First-principles data

Crystal; Symmetry; Case; experiment; Method; Result
zinc-blende BeTe; -; -0.75% [110] uniaxial strain; unstrained BeTe (F-43m): smallest direct gap = 4.2 eV; CAM-B3LYP; "computed lowest direct band-gap energy E_dir 7.219 eV; total energy per atom referenced to zero strain 0.630 meV/atom; stress along the uniaxial loading direction (positive for tension) -0.950 GPa"
CaNi4O8; R-3m; -; -; r²SCAN; "a-axis length 5.657 Å; unit cell dimension c 16.69 Å; volumetric mass density 4.338 g/cm³; avg. NN distance rNN 1.919 Å; distance from calcium to the closest atom in its first coordination shell 2.363 Å; longest center-to-vertex distance in the Ca coordination polyhedron 2.363 Å"